First-principles data

* tetragonal Er1 Ge2 Mn2 (space group I4/mmm): DFT (r2SCAN) cell volume per atom 17.7 A^3/atom
* rhombohedral Ca4 H5 N1 (space group R-3m): r²SCAN+rVV10 cell volume per atom 13.1 A^3/atom